{"compound": "monoclinic RbNbO(P2O7)", "space_group": "#14", "method": "DFT-r2SCAN", "energy of formation [eV per atom]": -2.6}
{"compound": "Y12Rh6In", "space_group": "Im-3", "method": "DFT-r2SCAN", "energy of formation [eV per atom]": -0.6}
{"compound": "hexagonal Rb3IF8", "space_group": "#186", "method": "DFT-r2SCAN", "energy of formation [eV per atom]": -2.4}
{"compound": "monoclinic NbNi2Te3", "space_group": "#11", "method": "r2SCAN+rVV10", "energy of formation [eV per atom]": -0.4}
{"compound": "triclinic UTa2OS6Cl6", "space_group": "#2", "method": "r2SCAN+rVV10", "energy of formation [eV per atom]": -1.5}
{"compound": "Zr2Ir9Zn", "space_group": "P4/mmm", "method": "DFT-r2SCAN", "energy of formation [eV per atom]": -0.5}
{"compound": "orthorhombic ordered Zr0.25Ti0.75Ru", "space_group": "#47", "method": "DFT-r2SCAN", "energy of formation [eV per atom]": -0.8}
{"compound": "orthorhombic NiCu5Al6", "space_group": "#65", "method": "DFT-r2SCAN", "energy of formation [eV per atom]": -0.3}
{"compound": "BaPdSi", "space_group": "P213", "method": "DFT-r2SCAN", "energy of formation [eV per atom]": -0.8}
{"compound": "hexagonal Y5As3", "space_group": "#193", "method": "DFT-r2SCAN", "energy of formation [eV per atom]": -1.3}
{"compound": "monoclinic C9H6BrClO", "space_group": "#14", "method": "r2SCAN+rVV10", "energy of formation [eV per atom]": -0.1}
{"compound": "monoclinic Mo6Ni3IrN2", "space_group": "#4", "method": "DFT-r2SCAN", "energy of formation [eV per atom]": -0.3}
{"compound": "orthorhombic ScZnGaSi", "space_group": "#47", "method": "DFT-r2SCAN", "energy of formation [eV per atom]": -0.4}
{"compound": "tetragonal PuScSn6", "space_group": "#123", "method": "DFT-r2SCAN", "energy of formation [eV per atom]": -0.3}
{"compound": "hexagonal Sr6PdBi2", "space_group": "#189", "method": "r2SCAN+rVV10", "energy of formation [eV per atom]": -0.7}
{"compound": "HfZrBi", "space_group": "Pnma", "method": "DFT-r2SCAN", "energy of formation [eV per atom]": -0.3}
{"compound": "monoclinic Ca2Ag2In3", "space_group": "#12", "method": "DFT-r2SCAN", "energy of formation [eV per atom]": -0.4}
{"compound": "monoclinic Sr2YAg5S6", "space_group": "#12", "method": "DFT-r2SCAN", "energy of formation [eV per atom]": -1.2}
{"compound": "LuPdGa2", "space_group": "Cmcm", "method": "DFT-r2SCAN", "energy of formation [eV per atom]": -0.8}
{"compound": "orthorhombic AlGeF5", "space_group": "#71", "method": "DFT-r2SCAN", "energy of formation [eV per atom]": -3.0}
{"compound": "KNaHgTe2", "space_group": "I-4m2", "method": "r2SCAN+rVV10", "energy of formation [eV per atom]": -0.8}
{"compound": "MnFeSi2", "space_group": "P4/mmm", "method": "DFT-r2SCAN", "energy of formation [eV per atom]": -0.2}
{"compound": "tetragonal AgNi2F6", "space_group": "#136", "method": "r2SCAN+U", "energy of formation [eV per atom]": -1.9}
{"compound": "C24H12F8I2N6O2", "space_group": "P-1", "method": "r2SCAN+rVV10", "energy of formation [eV per atom]": -0.2}